Simulation summary

Within r2SCAN, the aluminum-boron pair (Al(Si)–B(Si)) in quartz (SiO2) (P3_221) (charge -1, C1 symmetry, local vibrational mode: the only one, in a phonon gap) (remark: its lab check passed, but had no case like this; may lie within the host's longitudinal optical band) is found to have an isotopic shift Δν in the harmonic approximation (¹⁰B relative to ¹¹B at the B atom of the defect) of 19.6 cm^-1 and a Δω_harm (²⁸Si → ³⁰Si, one nearby Si) of -6.4 cm^-1.